## orthorhombic YB₂C [#55]
PBEsol results
density of states within about 0.4 eV of the Fermi level: 0.205 states/eV per atom
shear modulus (Hill average): 148.8 GPa
Young's modulus (Hill average): 353.2 GPa
Poisson's ratio (Hill average): 0.187
longitudinal speed of sound in a polycrystal: 8.930 km/s
transverse speed of sound in a polycrystal: 5.543 km/s

## cubic Ir₃Ba₂O₉ [#197], N at the O position (N(O)) (site 1 of 2), 1 in 18
optPBE-vdW results
density of states within about 0.4 eV of the Fermi level: 0.566 states/eV per atom

## monoclinic InScS₃ [#11], 2D sheet, 1 layer
rVV10 results
calculated smallest direct gap: 1.823 eV

## trigonal RhLiRb₂H₆ (11-20) surface [#164], 5.9 Å film
PBEsol results
surface energy: 0.29 J/m²

## trigonal AlAgS₂ [#156]
HSE06 results
calculated band gap: 2.87 eV
expt.: AlAgS2 (chalcopyrite, I-42d): band gap = 3.13 eV

## orthorhombic Ni₃AgY₂Ge₄ [#21], Hf at the Y position (Hf(Y)), 1 in 6
PBEsol results
substitution energy: 1.45 eV

## monoclinic Ga₄CaO₇ [#15], P at the O position (P(O)) (site 1 of 4), 1 in 14
MS-B86bl results
remark: doubtful: it includes the strain energy of another functional's geometry
substitution energy: 5.01 eV

## orthorhombic Sn₃Au₃K (100) surface [#59], 7.0 Å film
HSE12s results
remark: doubtful: the k-mesh, or the interpolation on it, may be too coarse
density of states within about 0.2 eV of the Fermi level: 0.299 states/eV per atom